Computed values

A neutral Zn interstitial in Zr4ZnN3 (P63/mmc) (48-atom cell, from the pure elements) was studied in PBEsol, where its E_form equals -1.1 eV.

Within PBEsol, Ag_{In} in orthorhombic ScPtIn2 intermetallic (Cmcm) (1 in 16) is found to have an energy of substitution of 0.3 eV.

A (11-20)-oriented surface of hexagonal calcium platinum phosphide CaPtP (P-6m2) (16.1 Å film) was studied in vdW-DF, where its workfunction equals 3.6 eV.

The (010) surface of Al2VO5 (Cmcm) (9.3 Å film) was studied in HSE06 (remark: doubtful: it includes the strain energy of another functional's geometry), where its E_surf equals 1.3 J/m^2.